First-principles data

4 micron thick silicon with a doping level of 5E14/cm³ and containing Se-Al centers / VASP (PBE, full mesh) / first level above the VBM: 0.767 eV / last level's depth below the conduction band minimum: 0.387 eV / decimal logarithm of the dark-current density Jd: -17.7 A/cm²
tellurium–aluminum defect in 7-micron-thick silicon with a doping level of 3e15/cm³ / VASP (PBE, one k-point) / first level above the VBM: 0.834 eV / last level's depth below the conduction band minimum: 0.321 eV / decimal logarithm of the dark-current density Jd: -19.6 A/cm²
oxygen in 3-micron silicon with a doping level of 1.2E15/cm³ / VASP (PBE, full mesh) / first level above the VBM: 0.900 eV / last level's depth below the conduction band minimum: 0.254 eV / decimal logarithm of the dark-current density Jd: -19.6 A/cm²
8 micron thick silicon with a doping level of 3E14/cm³ and containing S-Ga centers / VASP (PBE, one k-point) / first level above the VBM: 0.685 eV / last level's depth below the conduction band minimum: 0.469 eV / decimal logarithm of the dark-current density Jd: -16.3 A/cm²